Calculated properties

| Compound | Space group | Case | Method | Remark | Result |
|---|---|---|---|---|---|
| Si substituting for Al at the Σ3 (112)[1$\bar{1}$0] symmetric tilt grain boundary in NiAl with the CsCl structure | - | substituting for Al 1.3 Å from the boundary plane, one solute atom per 0.80 nm² | r²SCAN | not checked against measurements | E$_{seg}$ vs. substitutional solute in bulk NiAl (E$_{seg}$ < 0: segregation favored) -0.09 eV |
| amorphous InGaZnO4 | - | O atom (bonded to 2 In, 1 Ga and 1 Zn at 2.04 to 2.25 Å), defect-free, quenched sample 7 | HSE06 on r2SCAN geometries | such values missed their lab check; a learned potential made the glass | C_Q (e²qQ/h) of ¹⁷O -2.50 MHz |
| dissociation of adsorbed MoOBr into adsorbed MoO and Br on Mo(111) | - | - | rev-vdW-DF2 | this method missed its lab check | reaction barrier measured from the adsorbed reactant 0.38 eV |
| In1 Sb1 | F$\bar{4}$3m | in tension along [100], other stresses relaxed | RPBE | - | true axial stress σ$_{t}$ under 15% tensile strain 5.39 GPa; true axial stress σ$_{t}$ under 17.5% tensile strain 6.13 GPa; true axial stress σ$_{t}$ under 20% tensile strain 6.75 GPa; true axial stress σ$_{t}$ under 22.5% tensile strain 7.18 GPa; true axial stress σ$_{t}$ under 25% tensile strain 7.54 GPa; true axial stress σ$_{t}$ under 27.5% tensile strain 7.78 GPa |
| fluorinated monoclinic ZrO2(001), with 7.5 bridging F per nm² | - | recoil ejection of O from the surface, kick along the outward normal to the O atom, which has 2 O-Zr bonds to the surface and lies 0.22 Å below the highest atom, 1.07 nm² cell at 0 K | RPBE on r2SCAN geometries | not checked against measurements | rigid dissociation energy for loss of neutral O (no atoms relaxed) 8.84 eV |
| Si(001)-(2×1) surface covered with adsorbed hydrogen | - | band of the Si-H stretch of SiH bonded to three Si (one mode per cell) at the reacting site after the step BH3(g) + H* → BH2* + H2(g) (at a surface Ge atom next to Si), 2.4 nm² cell | GGA-PBEsol | the product may have lower forms | average length of the stretching bonds 1.501 Å |
| O vacancy near the interface of SiO$_{2}$ on Si$_{0.75}$Ge$_{0.25}$(110) at the in-plane lattice constant of Si | - | 5.5 Å into the amorphous SiO2 from interface 2, at a site bonded to 2 Si | r²SCAN | one site in one model; shallow levels aren't counted | stable charge state q for E$_{F}$ anywhere in the Si$_{0.75}$Ge$_{0.25}$ band gap 0.00 e |
| iridium cluster (n = 4) on a bare MgO(100) substrate | - | unreacted with the surface | rev-vdW-DF2 | the same calculation in r2SCAN+rVV10 missed its lab check; the flat form isn't level | energy of the heaped or upright form less the flat-lying form -1.13 eV |
| Al self-diffusion in the plane of the Σ9 (114)[1$\bar{1}$0] symmetric tilt GB of fcc Al | - | - | GGA-PBEsol | the same calculation in r2SCAN missed its lab check | E$_{a}$ along [1$\bar{1}$0], with any defect formation energy included 0.55 eV; E$_{a}$ along [22$\bar{1}$], with any defect formation energy included 1.21 eV; minimum activation energy over directions, referenced to bulk diffusion -0.84 eV |
| Al7 N8 Sc1 | Cm | point defect Ta$_{\mathrm{i}}$, an ordered alloy | HSE | a lower state may be missing; spin-orbit coupling matters here, and is left out; less sure for a partly filled d or f shell; the host's gap may be too narrow; this method missed its lab check | trap level E$_{t}$ − E$_{v}$ (3+/4+) 1.85 eV; trap depth E$_{c}$ − E$_{t}$ (3+/4+) 3.53 eV; trap level E$_{t}$ − E$_{v}$ (2+/3+) 2.83 eV; trap depth E$_{c}$ − E$_{t}$ (2+/3+) 2.55 eV; trap level E$_{t}$ − E$_{v}$ (+/2+) 3.45 eV; trap depth E$_{c}$ − E$_{t}$ (+/2+) 1.93 eV |
| isolated Co adatom on O-terminated TiN(111) (a full O monolayer in place of the next N layer) | - | - | transition-state theory on RPBE with r2SCAN+rVV10's prefactor | the same calculation in r2SCAN+rVV10 missed its lab check on barriers; an idealized termination | k$_{hop}$ per path along the easiest direction (T = 25 °C) 4.7e+06 s⁻¹; k$_{hop}$ per path along the easiest direction (T = 100 °C) 7.2e+07 s⁻¹; k$_{hop}$ per path along the easiest direction (T = 250 °C) 1.6e+09 s⁻¹; k$_{hop}$ per path along the easiest direction (T = 400 °C) 9e+09 s⁻¹ |
| hydroxylated monoclinic HfO$_{2}$($\bar{1}$11) surface (2.3 terminal OH/nm², 2.3 bridging OH/nm²) | - | O atom (in C2H6HfO2; bonded to C and Hf, and to Hf of the surface) of the adsorbed product of the step O-H* + O-Hf(OMe)3* → (O)2Hf(OMe)2* + MeOH (earlier: Hf(OMe)4 monomer binds at O-H and loses OMe as MeOH), coverage 0.76 per nm² | r2SCAN on r2SCAN+rVV10 geometries | the product may have lower forms | ground-state QTAIM charge of O -1.24 e; final-state partial charge on O from Bader analysis, including the charge of the core hole -0.73 e; gain in QTAIM electron population of the adsorbate due to the core hole (exaggerates the charge transfer) 0.26 |
| MFM capacitor at V = 0 (film: Pca21 Hf$_{0.5}$Zr$_{0.5}$O$_{2}$ (001), both electrodes: W (110)) | - | 8 cation planes thick, ordered alloy, bcc W strained to fit the film, abrupt single-domain model, polarization counted from cubic fluorite, with 1/2 H added for each outermost cation at its top interface | r2SCAN+rVV10 | not checked against measurements; such voltages were far off in lab checks, mostly with the wrong sign | top-minus-bottom electron barrier asymmetry at D = 0, expressed as a voltage 0.04 V |
| SiH$_{2}$Br$_{2}$ on α-cristobalite SiO$_{2}$(101) with 4.9 single silanols per nm² | - | coverage 0.61 per nm², intact | rev-vdW-DF2//r2SCAN+rVV10 | the same calculation in r2SCAN+rVV10 missed its lab check | adsorption energy E$_{ads}$ (negative = exothermic) -0.40 eV |
| AlMe2(OiPr) adsorbed on bare rutile SnO2(110) | - | coverage 0.78 per nm², intact | rev-vdW-DF2//r2SCAN+rVV10 | not checked against measurements; the gap nearly closes, so it's sensitive to the cell and method; depends on the slab's thickness; counts from the monomer, though the vapour can be largely dimers; at best metastable, as a reacted form is lower in r2SCAN+rVV10 | adsorption energy E$_{ads}$ (negative = exothermic) -3.03 eV |
| IrAl | Pm-3m | free-standing 0.45 nm thick (100) film, 3 atomic layers, both faces Al-terminated | PBEsol on rescaled r2SCAN geometries | this method missed its lab check on elements' work functions | work function Φ 4.39 eV |
| beta-Si$_{3}$N$_{4}$ | P6$_{3}$/m | point defect C$_{\mathrm{Si}}$, charge 0, Cs symmetry, local vibrational mode: the highest of 3, in a phonon gap | r²SCAN | its lab check passed, but had no case like this | wave number within the harmonic approximation 783 1/cm; harmonic vibrational wavenumber after ¹²C → ¹³C isotopic substitution of the defect's C 774 1/cm; mode wavenumber in the harmonic approximation (one N 1.54 Å from the defect's C labelled as ¹⁵N rather than ¹⁴N) 778 1/cm |
| O1 Zn1 | - | point defect Fe$_{\mathrm{Zn}}$, charge +1, 5 unpaired electrons, no free-carrier scattering, averaged over directions | HSE06 (partly with r2SCAN force constants) + T-matrix and Boltzmann transport | the same calculation in r2SCAN missed its lab check on dopants that give free carriers; the defect's scattering is probably a little low; leaves out scattering by the defect's spin or reorientation | defect concentration at which κ$_{latt}$(300 K) is 10% below its defect-free value 1.4e+20 cm^-3 |
| Hf$_{2}$Si$_{2}$O$_{5}$N$_{2}$ glass | - | reaction Hf-O + HF → Hf-F + H-O of one molecule with one Hf-O bond, at one 1.89 Å bond picked as typical, with the attacked Hf bonded to 3 O and 2 N, and the leaving O to 1 Si and 1 Hf at an angle of 157° to the bond, at the transition state | r2SCAN+rVV10 | a learned potential made the glass; the attacked bond doesn't fully break | atoms-in-molecules (AIM) charge on the Hf undergoing attack 2.58 e; partial charge (Bader) on the leaving O -1.44 e; net atomic charge of the molecule's F from Bader analysis -0.76 e; transferred-H Bader charge 0.68 e |
| amorphous InGaZnO_x (In/Ga/Zn molar ratio 2/1/1) | - | O atom (bonded to 4 In; 2.91 Å from the defect) at an O vacancy holding one H (charge -1; as H on metal; the missing O was bonded to 3 In and 1 Zn; nearest metals Zn at 1.8 Å, In at 2.2 Å, In at 2.7 Å, In at 2.8 Å and In at 3.4 Å) | r²SCAN | not checked against measurements; a learned potential made the glass; it may ionize in a larger cell; metals trap two of the electrons, and in HSE06 such forms are almost never as stable as charge +1; without the cell's charged background, about 0.2 eV higher per unit of positive charge; with the core hole its sign may differ | initial-state O 1s core-level binding energy shift relative to the O average in the defect-free film 0.95 eV; defect-induced initial-state shift in the O 1s binding energy of the same atom 0.20 eV |
| Sc1 Si1 | Cmcm | stoichiometric crystal | r2SCAN + transition-state theory with r2SCAN vibrations | this method missed its lab check on diffusion in compounds; a lower path may exist | Arrhenius activation energy of the c-axis mass-transport diffusion coefficient of Sc (not the tracer coefficient) at 300 °C 4.36 eV; base-10 logarithm of the net-transport diffusion coefficient of scandium along [001], as distinct from its tracer value, in cm²/s at 100 °C -59.3; base-10 logarithm of the net-transport diffusion coefficient of scandium along [001], as distinct from its tracer value, in cm²/s at 300 °C -38.7; base-10 logarithm of the net-transport diffusion coefficient of scandium along [001], as distinct from its tracer value, in cm²/s at 400 °C -33.0; D$_{0}$,c(Sc), net-transport diffusivity, not tracer 0.4 cm²/s; activation volume ΔV* of the net-transport diffusion coefficient of Sc along c (not the tracer coefficient) 1.23 atomic volumes |
| amorphous In-Ga oxide (In:Ga = 1:2) | - | Ga atom (neighbours O at 1.82, 1.88, 1.90 and 1.93 Å; H at 2.04 Å; nearest metal Ga at 2.87 Å; 2.04 Å from the defect) at interstitial H (charge 0; as H on metal; nearest metals Ga at 2.0 Å, Ga at 2.7 Å, Ga at 2.8 Å, Ga at 3.0 Å and Ga at 3.1 Å) | HSE06 on r2SCAN geometries | a learned potential made the glass; this method's Ga and In couplings were 30 to 70% too small in two measured radicals; the isotropic part lacks core polarization; this form is never the stable one in HSE06 | isotropic hyperfine parameter for ⁶⁹Ga -117 MHz; ⁶⁹Ga principal HFCC (smallest in magnitude) -89.0 MHz; intermediate-magnitude ⁶⁹Ga A-tensor principal component -130 MHz; largest-magnitude principal value of the ⁶⁹Ga hyperfine tensor -132 MHz |
| bare AlN(10-10) | - | Cl atom (in Cl3Si; bonded to Si; one of 2 alike) of reacted SiCl4 (split into Cl3Si (on Al and N) and Cl (on Al)), coverage 1.08 per nm² | r2SCAN on r2SCAN+rVV10 geometries | other products may be lower | ground-state QTAIM charge of Cl -0.73 e; final-state partial charge on Cl from Bader analysis, including the charge of the core hole 0.01 e; gain in QTAIM electron population of the adsorbate due to the core hole (exaggerates the charge transfer) 0.18 |
| NH$_{2}$* + O* → NH* + OH* on Ru(10$\bar{1}$5) | - | - | optB88-vdW//rev-vdW-DF2 | not checked against measurements | reaction energy at infinite separation of the adsorbed species 0.39 eV |
| otherwise hydrogen-covered (11$\bar{2}$0) face of 4H-SiC | - | band of the antisymmetric deformation of SiH3 bonded to C (the lower in wavenumber of 2 such; one mode per cell) at the reacting site after the step SiH4(g) → SiH3* + H* (at two bonded surface atoms (bare Si and bare C)), 1.1 nm² cell | GGA-PBEsol | the product may have lower forms | wave number (harmonic) 892 1/cm |
| the reaction CH3CH(CH2)CH3* → CH3C(CH2)CH3* + H* on Al/Co-terminated CoAl(110) | - | - | r2SCAN+rVV10//rev-vdW-DF2 | the same calculation in rev-vdW-DF2 missed its lab check; the slab's lower magnetic state isn't used | reaction barrier measured from the adsorbed reactant 0.14 eV |
| gas-phase SiH$_{3}$O fragmenting into Si(O)H$_{2}$ and atomic hydrogen | - | parent molecule: siloxy radical | CCSD(T)//ωB97X-D3(BJ) | not checked against measurements | bond dissociation energy D_0 1.20 eV |
| Cu2Al3 | P-3m1 | jump of one host Al atom into a neighboring Al vacancy, 2.8 Å jump with fractional vector 0.33, 0.67, 0.3, from the 2d Al site to an equivalent one | PBEsol + a wind-force scattering model | the same calculation in r2SCAN missed its lab check | electron-wind coefficient K = Z*$_{wind}$ ρ for current along the jump (negative for a push along the electron flow) -66 μΩ cm |
| ZnO (P63mc) with Si on 2.08% of the Zn sites (8.8×10²⁰ cm⁻³) | - | periodic array of neutral dopants, at the undoped r2SCAN lattice, no spin-orbit coupling | r²SCAN | the same calculation in HSE06 missed its lab check | optical effective mass along the c axis (undoped host, rigid bands, same electron concentration) 0.509 m₀; m*$_{opt}$ ⊥ c (undoped host, rigid bands, same n) 0.530 m₀ |
| amorphous In-Ga-Zn oxide (In:Ga:Zn = 3:1:2) | - | O atom (bonded to 2 Ga and 1 Zn; 2.55 Å from the defect) at an O vacancy holding two H (charge +2; as one H on metal and a hydroxyl; the missing O was bonded to 2 In and 1 Ga; nearest metals In at 2.1 Å, In at 2.4 Å, Ga at 2.4 Å, Ga at 3.2 Å and Zn at 3.5 Å) | LAK on r2SCAN geometries | such values missed their lab check; a learned potential made the glass | C_Q (e²qQ/h) of ¹⁷O 4.82 MHz |
| gaseous CF3CH=CHF | - | name: (E)-1,3,3,3-tetrafluoropropene | r2SCAN-D4//ωB97X-D3(BJ) | this method's mean absolute error is over its lab check's limit | IP_vert 10.93 eV |
| process e⁻ + SiCl$_{2}$(OSiH$_{3}$) → SiCl$_{2}$ + SiH$_{3}$O⁻ (dissociative attachment, gas phase) | - | - | r2SCAN-D4//ωB97X-D3(BJ) | not checked against measurements | thermochemical reaction threshold ΔE(0 K) 0.81 eV |